crystal	space group	system	theory	remark	result
In$_{3}$BiSb$_{2}$Te$_{9}$	Cm	free-standing 2D crystal, 2L	HSE06+D3(BJ)	doubtful	electron affinity 4.91 eV
Ti6C2N	P42/mnm	-	r2SCAN	-	elastic constant C33 416.9 GPa; elastic constant C44 121.0 GPa; Poisson's ratio (Hill average) 0.243; longitudinal speed of sound in a polycrystal 8.870 km/s; transverse speed of sound in a polycrystal 5.165 km/s; elastic Debye temperature 728.7 K